| Formula | Symmetry | Case | Theory | Remark | top zone-centre optical mode [cm-1] |
|---|---|---|---|---|---|
| AuRu2Y3 | P4/mmm | +1.5% [100] uniaxial strain | DFT-PBEsol | without LO-TO splitting | 215 |
| AsGa2In3Sb4 | R3m | -1.5% [0001] uniaxial strain | PET-OMAD-S (machine-learned potential) | without LO-TO splitting | 242 |
| Au2Mo | Fd-3m | - | PET-OMat-S (machine-learned potential) | without LO-TO splitting | 272 |
| AsCaMgPSr | Cmc21 | - | DFT-PBEsol | without LO-TO splitting | 339 |
| CsK2Au3Bi2 | R-3m | - | DFT-r2SCAN | without LO-TO splitting | 158 |
| AsZr3 | Pm-3n | - | DFT (LDA) | without LO-TO splitting | 224 |
| β-YDS | C2/m | (100) biaxial strain, ε = +1.5% | DFT-PBEsol | without LO-TO splitting | 1061 |
| Al3Ru4Ti | P4/mmm | - | DFT-PBEsol | without LO-TO splitting | 356 |